[one-shot HSE06 on r²SCAN+rVV10 orbitals and geometries] free-standing HfO2 slab (parent phase: polar orthorhombic Pca21, orientation: (011), cation layers: 8), c as the polar axis, uptake of 1 HF per surface in a 37 Å² cell (remark: not checked against measurements; includes the effect of the field from its faces' net charge; it may have no barrier to the lower form; only metastable): surface excess energy per unit area relative to the parent crystal and gaseous HF at 0 K, averaged over both sides = 0.662 J/m^2, excess energy over the bulk monoclinic (P21/c) polymorph and free HF molecules at 0 K = 263.6 meV per cation
[PBEsol on r²SCAN+rVV10 geometries] free-standing ZrO2 slab (parent phase: polar orthorhombic Pca21, orientation: (011), cation layers: 8), polar axis [001], (1×2) surface cell of 76 Å² with 3 × (F⁻ adsorbed on the P+ surface, F substituted for O on the P− surface) (remark: not checked against measurements; includes the effect of the field from its faces' net charge; it may have no barrier to the lower form; only metastable): surface excess energy per unit area, averaged over the top and bottom surfaces and referenced to the crystal and free HF and H2O at 0 K = 0.620 J/m^2, total energy referenced to the monoclinic (P21/c) bulk crystal and isolated HF and H2O at T = 0 K = 235.2 meV per cation